Computed values

We ran rMS-RPBEl on the (100) surface of La2Ni2Ga [Cmmm] (7.9 Å film) and found that its work function Φ is 2.6 eV.
When a (001) slab of CrCo₂ [Cmcm] (film thickness 9.8 Å) is calculated with DFT (PBEsol) (remark: doubtful), the work function Φ is 5.1 eV.
We ran HSE06 hybrid DFT on a (100) slab of SrLa₄Te₅ [I4/mmm] (film thickness 4.5 Å) and found that its work function Φ is 2.6 eV.
When a slab cut parallel to the (101̄1) plane of La₃Y₂ (approximately 9 Å thick, {733} in cubic notation, with lutetium replacing the outermost yttrium) is calculated with r2SCAN meta-GGA, the work function Φ is 3.1 eV.
We ran DFT (PBEsol) on a slab cut parallel to the (101̄0) plane of GdPdAl (approx. thickness 12 Å, Y instead of the outermost Gd) and found that its work function Φ is 3.1 eV.
We ran DFT (PBEsol) on a (110) slab of V₃Mn₂Fe [P4/mmm] (film thickness 8.0 Å) and found that its work function Φ is 4.8 eV.
When a (001) slab of Ta₃Mo₈ [C2/m] (film thickness 11.9 Å) is calculated with r2SCAN+rVV10, the work function Φ is 3.9 eV.
When a slab cut parallel to the (101) plane of LaSc₅Zn₄ (roughly 10 angstroms thick, using the ordered phase's crystallographic axes, outermost scandium atoms replaced by magnesium) is calculated with DFT (PBEsol), the work function Φ is 3.6 eV.
We ran DFT-LDA on a (111) slab of Zr₆In₂N [Fm3̄m] (film thickness 20.6 Å) and found that its work function Φ is 4.4 eV.
We ran r2SCAN meta-GGA on a (010) slab of ZrPt₄Pd [Cmcm] (film thickness 11.9 Å) and found that its work function Φ is 4.7 eV.
When a (101̄0) slab of La₂Pd₆Al [P3̄m1] (film thickness 5.0 Å) is calculated with HSE06 hybrid DFT, the work function Φ is 3.6 eV.
We ran DFT (PBEsol) on a (101) slab of MgSc₂Pd₃ [P4/mmm] (film thickness 9.3 Å) and found that its work function Φ is 3.5 eV.
We ran r2SCAN meta-GGA on a slab cut parallel to the (010) plane of TiRu₃Al₂ (approximately 13 Å thick, {110} in cubic notation, with germanium replacing the outermost aluminum) and found that its work function Φ is 4.6 eV.
We ran AM05 on a neutral W-on-Mo antisite in a sheet of WMo2O8 (33-atom cell) (remark: doubtful) and found that its work function Φ is 5.6 eV.
When a slab cut parallel to the (110) plane of MgY₂Ag (thickness t ≈ 10 Å) is calculated with MS-B86bl, the work function Φ is 3.5 eV.
When the (110) surface of Y2CoZn [P4/mmm] (9.6 Å film) is calculated with DFT-LDA, the work function Φ is 3.5 eV.
When a (100) slab of Ca₃Cu₂Al₇ [C2/m] (film thickness 13.5 Å) is calculated with HSE06 hybrid DFT, the work function Φ is 3.6 eV.
When a (101̄0) slab of barium iridium trioxide [P6₃mc] (film thickness 19.8 Å) is calculated with HSE06 hybrid DFT, the work function Φ is 3.4 eV.
We ran DFT-LDA on a (101̄1) slab of Ir₂Cu₃ [R3̄m] (film thickness 4.6 Å) and found that its work function Φ is 5.2 eV.
When a slab cut parallel to the (110) plane of lanthanum monoantimonide (approx. thickness 15 Å, Lu instead of the outermost La) is calculated with PBEsol+SOC, the work function Φ is 4.1 eV.
We ran r2SCAN+rVV10 on the (11-20) surface of PdTe [R3m] (16.6 Å film) and found that its work function Φ is 5.0 eV.
When a (112̄0) slab of Hf₂Ti₂C₃N [R3̄m] (film thickness 4.7 Å) is calculated with DFT (PBEsol), the work function Φ is 3.8 eV.
When the (010) surface of Ag5SnSe6 [C2/m] (17.3 Å film) is calculated with r2SCAN+SOC, the work function Φ is 5.1 eV.
We ran HSE06 hybrid DFT on a (100) slab of MoPd₇ [I4/mmm] (film thickness 7.8 Å) and found that its work function Φ is 4.9 eV.